Calculated properties

[DFT (r2SCAN)] Cs₂Np₂O₇ [C2/m, no. 12]: formation enthalpy = -2.85 eV/atom
[DFT (r2SCAN)] K₂RuSbO₆ [R3, no. 146]: formation enthalpy = -1.57 eV/atom
[r2SCAN+rVV10] PdTeSe₄ [P1̄, no. 2]: formation enthalpy = -0.10 eV/atom
[DFT (r2SCAN)] NaLiS [P2₁3, no. 198]: formation enthalpy = -1.34 eV/atom
[DFT-PBE] Cs₂Cu₃Te₂F [R3̄m, no. 166]: formation enthalpy = -0.81 eV/atom
[DFT (r2SCAN)] K8Cu3O8 [C2/m]: formation enthalpy = -1.16 eV/atom
[DFT (r2SCAN)] ScHfIr6B2 [P4/mmm]: formation enthalpy = -0.69 eV/atom
[r2SCAN+U] Ba₂GdUO₆ [Fm3̄m, no. 225]: formation enthalpy = -3.53 eV/atom